Calculated properties

CdSiAsP (No. 24) was studied in r²SCAN+D4 (remark: doubtful: it includes the strain energy of another functional's geometry), where its ΔH$_{mix}$ relative to CdSiP$_2$ (I$\bar{4}$2d) and CdSiAs$_2$ (I$\bar{4}$2d) equals 6.500 meV atom⁻¹.

Within HISS, Cd2Si2As3P (C2) (remark: doubtful: it includes the strain energy of another functional's geometry) is found to have a ΔH$_{mix}$ relative to CdSiP$_2$ (I$\bar{4}$2d) and CdSiAs$_2$ (I$\bar{4}$2d) of 3.372 meV atom⁻¹.